compound & symmetry & case & theory & remark & result & experiment \\
\hline
CaZnTeO5 & C2/c & - & MACE-MPA-0 (machine-learned potential) & - & lowest ω_opt(Γ) (< 0 if imaginary) 31.68 cm^-1 & - \\
copper bismuth sulfide (CuBiS2) & Fdd2, No. 43 & - & HSE06 & - & calculated E_gap 0.71 eV & CuBiS2 (Pnma): band gap = 1.65 eV \\
Sc6AsS5 & C2/m, No. 12 & (010) surface, 11.0 Å thick layer & BEEF-vdW & - & electronic density of states near the Fermi level (within about 0.2 eV) 0.527 states/eV per atom & - \\
yttrium gallium nitride (Y4GaN3) & P63/mmc, No. 194 & neutral nitrogen self-interstitial, 48-atom host supercell & r2SCAN+D3(BJ) & - & electronic density of states near the Fermi level (within about 0.4 eV) 0.239 states/eV per atom & - \\
K2LiAlH6 & Fm-3m & neutral H vacancy, 40-atom cell, from the pure elements & rSCAN & doubtful: it includes the strain energy of another functional's geometry & E_form 1.48 eV & - \\
Sr2Au3Ga intermetallic & Pmm2, No. 25 & neutral vacancy on the gold sublattice (next to 1 Au and 2 Ga), 24-atom host supercell & mBEEF & - & electronic density of states near the Fermi level (within about 0.4 eV) 0.498 states/eV per atom & - \\
thorium iron germanide (ThFe2Ge2) & I4/mmm, No. 139 & substitutional silicon on the germanium site, site fraction 1/10 & r2SCAN & - & energy of substitution -0.56 eV & - \\
SrCo3Ge2 & P6/mmm & As substituting for Ge, 1 in 12 & HSE06 & - & electronic density of states near the Fermi level (within about 0.4 eV) 0.334 states/eV per atom & - \\